compound, symmetry, method, result
ScRuRhGe, F-43m, r2SCAN, imaginary part of the interband dielectric function at 0.5 eV 27; imaginary part of the interband dielectric function at 0.75 eV 20; imaginary part of the interband dielectric function at 1 eV 23; imaginary part of the interband dielectric function at 1.25 eV 25; imaginary part of the interband dielectric function at 1.5 eV 24; imaginary part of the interband dielectric function at 2 eV 24
Sr2Ni3CuSb4, P-4m2, r2SCAN, imaginary part of the interband dielectric function at 3 eV 10; imaginary part of the interband dielectric function at 5 eV 7.1
Ba2SrSiO, P4/mmm, r2SCAN+rVV10, imaginary part of the interband dielectric function at 0.5 eV 12; imaginary part of the interband dielectric function at 0.75 eV 11; imaginary part of the interband dielectric function at 1 eV 10; imaginary part of the interband dielectric function at 1.25 eV 11; imaginary part of the interband dielectric function at 1.5 eV 10; imaginary part of the interband dielectric function at 2 eV 10
ZrAu5, C2/m, r2SCAN, imaginary part of the interband dielectric function at 0.5 eV 40; imaginary part of the interband dielectric function at 0.75 eV 35; imaginary part of the interband dielectric function at 1 eV 29; imaginary part of the interband dielectric function at 1.25 eV 24; imaginary part of the interband dielectric function at 1.5 eV 17; imaginary part of the interband dielectric function at 2 eV 13